Calculated properties

1. ZnBr2 (I-42d), cadmium substituting for zinc, site fraction 1/10: PBEsol+D3(BJ) (remark: doubtful: it includes the strain energy of another functional's geometry) ΔE_sub 0.15 eV